DFT results

Sn3GeSi2N8 (Pm), -1% uniaxial strain along [001]
functional: PBE
longest distance from Ge to its first shell of neighbours: 1.878 Å
mean transverse strain: 0.355 %

Y3Sc2InN6 (P3m1)
functional: r2SCAN
hole mass (harmonic mean over directions): 0.446 m_e
shear modulus (Hill average): 119.9 GPa
Young's modulus (Hill average): 295.2 GPa
elastic constant C11: 356.4 GPa
elastic constant C12: 104.7 GPa

Ag2 Cu3 Pd1 Sn2 (Pm)
functional: LDA
density of states within about 0.2 eV of the Fermi level: 0.293 states/eV per atom

S3 Se1 Sn2 Zn2 (P3m1)
functional: PBEsol
volume: 25.9 Å³/atom

O6 Sn5 Zn1 (Pmm2), ε_[010] = +2%, uniaxial
functional: PBE+D3(BJ)
volume: 17.3 Å³/atom

Au4 Cu1 In2 Sn1 (Pmm2)
functional: PBEsol
lattice constant a: 3.385 Å
lattice constant b: 4.340 Å
lattice constant c: 10.55 Å
density: 12.86 g/cm³
mean distance to the nearest neighbour: 2.759 Å

Mo1 W2 (P3̄m1), cell parameters taken from TiW₂
functional: PBEsol
density of states within about 0.2 eV of the Fermi level: 0.491 states/eV per atom
mean Fermi velocity: 8.035 10⁵ m/s
Drude plasma energy (mean over directions): 7.911 eV
Drude plasma energy (in the basal plane): 7.885 eV
Drude plasma energy (along c): 7.963 eV
resistivity times mean free path, ρλ (mean over directions): 7.395 10⁻¹⁶ Ω m²

BiGa2N3 (Imm2)
functional: PBE+D3
lowest optical phonon at the zone centre (negative if imaginary): 74.40 cm⁻¹

Cu1 Pt1 (Pm3̄m), 12 GPa
functional: WC
density of states within about 0.2 eV of the Fermi level: 1.018 states/eV per atom
mean Fermi velocity: 3.283 10⁵ m/s

Ba2 Co1 Cu1 O6 (P3̄m1)
functional: PBEsol
remark: doubtful
net magnetic moment: 0.00 μB/atom

Ag1 In4 Ni6 Pd1 (Pmm2), (001)-plane biaxial strain: +1.5%
functional: r2SCAN
calculated band gap: 0.00 eV

Ca1 Pb1 S2 (P4/mmm), cell parameters taken from CaPbSe₂
functional: HSE06@PBE
calculated band gap: 1.54 eV

Cs2LiInI6 (P4/mmm)
functional: PBEsol
remark: doubtful
density of states within about 0.2 eV of the Fermi level: 0.150 states/eV per atom

Li1 Sc1 Se2 (Imma)
functional: PBEsol
formation energy: -1.58 eV/atom

F6 Li1 P1 (R3̄), biaxially strained by +3% in the (0001) plane, cell otherwise fixed
functional: PBE
mean distance to the nearest neighbour: 1.693 Å
shortest distance from P to its first shell of neighbours: 1.634 Å
longest distance from P to its first shell of neighbours: 1.634 Å

F4 K1 Na1 Ni1 (Fmm2)
functional: PBE
formation energy: -2.31 eV/atom